Calculated properties

Within HSE06 ΔSCF on r²SCAN geometries, the Ta_Hf–Mg_Hf complex in monoclinic HfO2 (charge -1, atom: Mg with 7 O at 2.04 to 2.47 Å, part of the defect) (remark: such values missed their lab check, which had only other elements; the frozen core may make Mg's shifts 10 to 20% too large) is found to have a Mg 2p binding energy minus that of magnesium substituting for hafnium in charge state -2 of 0.35 eV.

The Mg_Si–F_C complex in 4H-SiC (P63mc, #186) (4H polytype, charge +1, on the Si site with 4 C at 1.88 to 1.89 Å and the C site with 4 Si at 1.88 to 1.90 Å, atom: Mg with 3 C at 2.05 to 2.07 Å and 1 F at 2.06 Å, part of the defect) was studied in r²SCAN ΔSCF (remark: such values missed their lab check, which had only other elements; the frozen core may make Mg's shifts 10 to 20% too large), where its Mg 2p binding energy minus that of magnesium substituting for silicon in charge state -2 equals 2.18 eV, its initial-state contribution to the Mg 2p core-level shift relative to substitutional Mg on the Si site in charge state -2 equals 2.01 eV and its final-state contribution to the Mg 2p core-level shift relative to Mg on the Si site in charge state -2 equals 0.17 eV.